Calculated properties

formula  symmetry  system  theory  remark  result  measured
B2 ScAg  Pm-3m  Au substituting for Ag, 1 in 16  r²SCAN  -  substitution energy -1.28 eV  -
Ga$_{2}$S$_{3}$  R$\bar{3}$c  -  PBE  -  ρ$_{calc}$ 4.180 g cm⁻³; mean distance to the closest neighbouring atom 2.415 Å; a-axis length 6.210 Å; cell length c 16.82 Å; average distance from Ga to its 6 nearest neighbors 2.491 Å  Ga2S3 (Cc): density 3.65 g/cm³ (298 K)
Co$_{4}$Ru  C2/m  (001)-oriented surface, 10.5 Å slab  PBEsol  doubtful  magnetic moment 1.18 μB per atom  -
AlCuNi  -  (110) thin film, roughly 12 Å in thickness, outermost Al sites occupied by In  PBEsol  -  WF 4.42 eV  -
ordered PbZr$_{0.5}$Ti$_{0.5}$O$_{3}$  Amm2  (010)-oriented surface, 12.0 Å slab  HSEsol  -  calculated band gap 3.43 eV  -
BiRuO3  R3c  Sn substituting for Bi, 1 in 6  SevenNet-l3i5 (machine-learned potential)  doubtful: it relaxed to a cell whose proportions differ from the given one's by over 8%  substitution energy -0.03 eV  -
ordered In$_{0.25}$Ga$_{0.75}$Te$_{0.25}$Se$_{0.75}$  P3m1  Cd dopant on an In site (Cd$_{\mathrm{In}}$), 1 of 4 replaced  PBE+D3(BJ)  doubtful: the moment doesn't fit the electron count, so bands are partly filled on this k-mesh  calculated energy gap between occupied and unoccupied states 0.000 eV  -
Si2CGe  P3m1  neutral C vacancy (site 1 of 2), 32-atom cell  LDA  doubtful  DOS within ~0.4 eV of E$_{F}$ 0.205 states/eV per atom  -